DFT results

r2SCAN meta-GGA run on pyrochlore Y2Hf2O7 (Fd-3m) finished: depth of the electron polaron state below the conduction band minimum = 2.34 eV, stabilization energy due to electron self-trapping = 0.77 eV
r2SCAN meta-GGA run on MoY2O6 (C2/c) finished: depth of the electron polaron state below the conduction band minimum = 1.67 eV, stabilization energy due to electron self-trapping = 0.76 eV, self-trapping energy of a metal- or metalloid-centered electron polaron = 0.76 eV
r2SCAN meta-GGA run on Hf5K4O12 (P-3m1) finished: depth of the electron polaron state below the conduction band minimum = 1.25 eV, stabilization energy due to electron self-trapping = 0.39 eV
r2SCAN+rVV10 run on (H3O)UVO6 (P21/c) finished: depth of the electron polaron state below the conduction band minimum = 1.24 eV, stabilization energy due to electron self-trapping = 0.50 eV
r2SCAN meta-GGA run on double perovskite MoMgBa2O6 finished: depth of the electron polaron state below the conduction band minimum = 1.10 eV, stabilization energy due to electron self-trapping = 0.27 eV
r2SCAN meta-GGA run on Li8Nb2O9 (P-1) finished: depth of the electron polaron state below the conduction band minimum = 1.31 eV, stabilization energy due to electron self-trapping = 0.41 eV, energy level below the CBM of an electron self-trapped on Nb = 1.31 eV
r2SCAN meta-GGA run on powellite (MoCaO4) finished: depth of the electron polaron state below the conduction band minimum = 1.74 eV, stabilization energy due to electron self-trapping = 0.71 eV
r2SCAN meta-GGA run on Pb3P4O13 (P-1) finished: depth of the electron polaron state below the conduction band minimum = 2.12 eV, stabilization energy due to electron self-trapping = 0.72 eV
r2SCAN meta-GGA run on RaCrO4 (I41/a) finished: depth of the electron polaron state below the conduction band minimum = 1.84 eV, stabilization energy due to electron self-trapping = 0.83 eV
r2SCAN meta-GGA run on Ba2YB2O6Cl (P21/m) finished: depth of the electron polaron state below the conduction band minimum = 1.44 eV, stabilization energy due to electron self-trapping = 0.43 eV
r2SCAN+rVV10 run on lanarkite-type MoPb2O5 finished: depth of the electron polaron state below the conduction band minimum = 1.42 eV, stabilization energy due to electron self-trapping = 0.48 eV, self-trapping energy of a metal- or metalloid-centered electron polaron = 0.48 eV